Simulation summary

[r2SCAN's bands fitted to HSE06's (with spin-orbit coupling)] ordered Mg0.375Cd0.625Se2 (#148), temperature: 600, bands: hse06, doping: 19: bandgap of the input band structure (HSE06 with spin-orbit coupling, negative if the bands overlap) = 1.83 eV
[r2SCAN] Ga2Y3Ge2 (#71): bulk modulus B0 = 84 GPa